First-principles data

cubic Mg₂RuH₆ (Fm3̄m) by r2SCAN => ΔH_f -0.40 eV atom⁻¹
cubic Pt₃Au (Pm3̄m), Fe on the Au site (Fe_Au), 1/8 substitution by PBEsol => electronic DOS in a window of about ±0.4 eV centered on the Fermi energy 1.021 states/eV per atom, spin polarization near E_F -6.73 %, total spin magnetic moment of the cell 4.742 μB, highest spin moment of any atom 3.250 μB
CePdIn4 (Cmcm) by BEEF-vdW (remark: doubtful: differences from other cells or methods may come from unequal k-meshes, smearings or other settings) => spin polarization near E_F 63.58 %
cubic Ca₃Ni₄Si₄ (I4̄3m), neutral antisite Si on the Ni sublattice (Si_Ni), vs. pure elements, 33 atoms/cell by rMS-RPBEl (remark: doubtful: it includes the strain energy of another functional's geometry) => formation energy E_f 1.11 eV
monoclinic AgCu (P2₁/m) by r2SCAN => ΔH_f 0.09 eV atom⁻¹
tetragonal LaIr₄B₄ (P4₂/n), (001) facet, film thickness 7.9 Å by rev-vdW-DF2 (remark: doubtful: it includes the strain energy of another functional's geometry) => E_surf 2.32 J/m2
Mg4CdZn3O8 (P1), neutral O vacancy (site 4 of 8), 32-atom cell by r2SCAN => average outward movement of the atoms coordinating the defect site -0.171 Å, maximum atomic displacement in the host lattice 0.522 Å
trigonal Ba₆PtNi (P3̄1c), (101̄0) facet, film thickness 13.2 Å by HSE06 => work function 2.28 eV
monoclinic TaNiAl₆ (C2) by r2SCAN => electronic DOS in a window of about ±0.4 eV centered on the Fermi energy 0.318 states/eV per atom
TiFe2Ga (Fm-3m) by PBEsol+DMFT => largest paramagnetic-state d-shell local moment at long times 0.464 μB, maximum instantaneous local moment of a d shell 1.765 μB
orthorhombic MgY₆Ru₅ (Immm), (001) facet, film thickness 14.4 Å by r2SCAN+SOC => electronic DOS in a window of about ±0.2 eV centered on the Fermi energy 0.763 states/eV per atom
orthorhombic Mg₁₄YSn (Amm2) by TM => electronic DOS in a window of about ±0.4 eV centered on the Fermi energy 0.454 states/eV per atom
orthorhombic Ti₂NbSi₆ (C222), Bi on the Si site (Bi_Si) (14-fold site), 1/24 substitution by rMS-RPBEl => electronic DOS in a window of about ±0.4 eV centered on the Fermi energy 0.309 states/eV per atom
Pd6ZnSi (I4/mmm), (100) surface, 6.1 Å film by HSE06 (remark: doubtful) => electronic DOS in a window of about ±0.2 eV centered on the Fermi energy 0.484 states/eV per atom
bcc Mo, Pd on a lattice site (Pd_Mo), 1/32 substitution by r2SCAN (remark: doubtful) => electronic DOS in a window of about ±0.4 eV centered on the Fermi energy 0.645 states/eV per atom
Li3SbS3 (R-3), Mg substituting for Sb, 1 in 4 by r2SCAN => lattice parameter a 6.981 Å, lattice parameter c 19.53 Å, average distance from the dopant site to its 3 nearest neighbors 2.651 Å, change in average atomic volume -6.064 %
hexagonal Y₃Ag₃Si₂Ge (P6̄2m) by PBEsol => ΔH_f -0.69 eV atom⁻¹
orthorhombic TiWB₂ (Pmc2₁), neutral antisite Ti on the W sublattice (Ti_W), cell size N_atoms = 32 by PBEsol => electronic DOS in a window of about ±0.4 eV centered on the Fermi energy 0.236 states/eV per atom
In2SnTeO8 (Cmmm) by r2SCAN+D3(BJ)-ATM => ΔH_f -1.64 eV atom⁻¹
Ti3Ru (P4/mmm), (110) surface, 4.3 Å film by HSE06 => calculated band gap 0.00 eV
tetragonal ZrTi₂V₂N₅ (I4/mmm), (001) facet, film thickness 10.6 Å by r2SCAN+SOC => electronic DOS in a window of about ±0.2 eV centered on the Fermi energy 0.647 states/eV per atom
orthorhombic MgLaNO (Pca2₁), (100) facet, film thickness 5.7 Å by AM05 => E_vac − E_VBM 3.13 eV
hexagonal CoPt₂ (P6̄2m), (101̄0) facet, film thickness 18.9 Å by LDA => work function 5.49 eV
cubic Ti₃Bi (Pm3̄n), neutral vacant Bi site (Va_Bi), Ti-rich environment, 32 atoms per supercell by PBEsol => formation energy E_f 3.25 eV